DFT results

Compound & Space group & Method & Result \\
\hline
Co7SnB16O32 & C2 & r2SCAN+U & electron effective mass in the lightest direction 16.09 m₀; energy of the next band above the CBM at the same k-point, relative to the CBM 0.16 eV; minimum energy separation to the next conduction band for states near the CBM 0.08 eV; splitting between the spin-up and spin-down conduction band minima 0.24 eV; smallest principal effective mass of holes 3.97 m₀; effective hole mass mh* along the direction of largest mass 33.34 m₀ \\
orthorhombic SrSnO3 & #62 & r2SCAN & electron effective mass in the lightest direction 0.33 m₀; maximum directional electron effective mass 0.40 m₀; energy of the next band above the CBM at the same k-point, relative to the CBM 3.16 eV; minimum energy separation to the next conduction band for states near the CBM 2.88 eV; splitting between the spin-up and spin-down conduction band minima 0.00 eV; smallest principal effective mass of holes 1.92 m₀ \\